- SrAl₂PbO₆ (R32), at p = 12 GPa: DFT (PBEsol) atomic volume 10 Å³ per atom
- PdSeS (Pca2₁): rev-vdW-DF2 atomic volume 20 Å³ per atom